First-principles data

1. InSn in P-6m2, 1 + 1 superlattice: GW (G₀W₀@PBEsol) density of states within about 0.4 eV of the Fermi level 0.553 states/eV per atom
2. ordered NiZn0.5Hg0.5Ga in P-4m2, no. 115, (2,2) superlattice: PBEsol density of states within about 0.4 eV of the Fermi level 0.418 states/eV per atom
3. ZrTaV2GeSi in Pm, 2 + 2 superlattice: r²SCAN density of states within about 0.4 eV of the Fermi level 0.447 states/eV per atom
4. Ge3SiTaZr in Pmm2, no. 25, (1,1) superlattice: PBEsol density of states within about 0.4 eV of the Fermi level 0.539 states/eV per atom
5. Ti2Co3Ir3 in R-3m, 1 + 1 superlattice: HSE06 (remark: doubtful: a missing or small moment may come from starting with too little spin, or none) density of states within about 0.4 eV of the Fermi level 0.578 states/eV per atom
6. AlGa2MgZn4 in C2/m, no. 12, (2,2) superlattice: r²SCAN density of states within about 0.4 eV of the Fermi level 0.287 states/eV per atom
7. 3R-tantalum disulphide: rev-vdW-DF2 density of states within about 0.4 eV of the Fermi level 0.637 states/eV per atom
8. ordered BaAg2ZnSi0.5Ge0.5 in Pmn2_1, no. 31, (2,2) superlattice: PBEsol density of states within about 0.4 eV of the Fermi level 0.374 states/eV per atom
9. AsPRu3 in P3m1, no. 156, (3,3) superlattice: LDA density of states within about 0.4 eV of the Fermi level 0.644 states/eV per atom
10. MoSe4Zr in Cm, no. 8: LDA density of states within about 0.4 eV of the Fermi level 0.614 states/eV per atom
11. AsCuSiTe in R3m, no. 160: r²SCAN density of states within about 0.4 eV of the Fermi level 0.266 states/eV per atom
12. PdCuIn2Bi in P3m1: PBEsol density of states within about 0.4 eV of the Fermi level 0.387 states/eV per atom
13. MnPTa4 in P4/mcc, no. 124: MS0 density of states within about 0.4 eV of the Fermi level 0.920 states/eV per atom
14. LiIrNiGa in F-43m: SCAN density of states within about 0.4 eV of the Fermi level 0.322 states/eV per atom
15. AsCrMnP in P2_1, no. 4, (2,2) superlattice: r²SCAN density of states within about 0.4 eV of the Fermi level 0.428 states/eV per atom, spin polarisation near the Fermi level -44.72 %, largest spin moment on one atom 2.558 μB
16. TaV5 in P-3m1, no. 164: SOGGA density of states within about 0.4 eV of the Fermi level 1.543 states/eV per atom